Simulation summary

With r2SCAN meta-GGA, we obtain for Mn2Ga6P (P2221, orthorhombic) a largest atomic magnetic moment of 3.40 μB, a Js of 0.00 T, an absolute DOS spin polarization at EF of 0.00 % and a min(E_non-FM) − EFM of -83 meV per magnetic atom.
With r2SCAN meta-GGA, we obtain for Mn2PdGa (I4/mmm) a cell volume per atom of 14.2 Å3/atom.
Calculations on LiVF3 (P6322) with r2SCAN meta-GGA yield a calculated bandgap energy of 3.26 eV.
With r2SCAN meta-GGA, we obtain for Ag2NbO3 (P31m, trigonal) an E_form of -1.60 eV per atom.
With r2SCAN meta-GGA, we obtain for MoGa2Si (I-4) a total magnetic moment per atom of 0.00 μ_B/atom.
With r2SCAN meta-GGA, we obtain for MoFeC (Fdd2, orthorhombic) a shear modulus μ of 104 GPa and a Young's modulus E of 271 GPa.
With G0W0@r2SCAN, we obtain for Li3PO4 (I-42m) a calculated smallest vertical QP gap minus fundamental QP gap (G₀W₀ without e–h interaction) of 0.62 eV.
With r2SCAN+DMFT at 600 K with U = 6.8 eV and a fixed double counting, we obtain for Fe4Al2GeSi (P1) (u: 6.8, double counting: fixed, bands: r2scan, kelvin: 600) a percentage of magnetic-ion-derived states at the poorer edge of the DMFT gap Eg, reported as 0 if Eg is zero or set by a wide band of 0.00 %.
With G0W0@r2SCAN, before the exciton, we obtain for SrHgNb2O7 (Imma, orthorhombic) a calculated Eg (G0W0, no excitonic correction) of 4.05 eV.
With r2SCAN meta-GGA, we obtain for YMn2Cu2As2Te2 (P-3m1, trigonal) an E_form of -0.61 eV per atom.
With r2SCAN meta-GGA, we obtain for the (010) surface plane of ZnMn2S3 (Cmc21, orthorhombic) a γ_surf of 0.59 J m⁻².
With r2SCAN+rVV10, we obtain for YZr2Te3 (Imm2, orthorhombic) (remark: the magnetic order is undecided) a total magnetic moment per atom of 0.01 μ_B/atom.
Calculations on SnMoN (Pmc21) with r2SCAN+rVV10 yield a crystal density of 8.18 g/cc, an energy above the convex hull of competing phases of 95 meV per atom, an atomisation energy per atom of 5.07 eV per atom and a density of states at the Fermi energy of 0.39 per eV per atom.
Calculations on BiB2Se6 (P1, triclinic) with r2SCAN+rVV10 yield an E_form of -0.21 eV per atom.
Calculations on Hg2Se (R-3m, rhombohedral) with r2SCAN with spin-orbit coupling yield an E_inv (r2SCAN, negative for inverted bands) of 0.03 eV.
Calculations on MnFe3B2 (Fdd2, orthorhombic) with r2SCAN meta-GGA yield a total magnetic moment per atom of 1.62 μ_B/atom.
Calculations on KBa2Nb2MoO9 (Cmcm, orthorhombic) with r2SCAN meta-GGA yield a crystal density of 6.10 g/cc, an energy above the convex hull of competing phases of -9 meV per atom and an atomisation energy per atom of 6.15 eV per atom.
With r2SCAN meta-GGA, we obtain for SrCaFeNbO6 (Cc, monoclinic) an incompressibility of 154 GPa.
Calculations on Ca3Sb (P42/n) with r2SCAN meta-GGA (remark: the magnetic order is undecided) yield a largest atomic magnetic moment of 0.03 μB, a Js of 0.01 T and an absolute DOS spin polarization at EF of 11 %.
Calculations on In2VO5 (Pna21) with r2SCAN+U (remark: the magnetic order is undecided) yield a total magnetic moment per atom of 0.12 μ_B/atom.
With r2SCAN+rVV10, we obtain for HfSbSiSe6 (P-1, triclinic) a calculated Eg^dir of 0.81 eV.
Calculations on Ba2CuHgO4 (P4/mmm) with r2SCAN meta-GGA yield a cell volume per atom of 18.2 Å3/atom.
With r2SCAN+rVV10, we obtain for Sr2SnI3 (P-3m1, trigonal) (remark: the crystal is unstable) a reaction energy for release of solid iodine of 2.08 eV per I atom.
With r2SCAN meta-GGA, we obtain for CoGe (C2/m) a crystal density of 8.08 g/cc and an atomisation energy per atom of 4.25 eV per atom. Experiment gives CoGe (Ni3Sn4 type, C2/m) a density of 8.24 g/cm³ (pycnometric).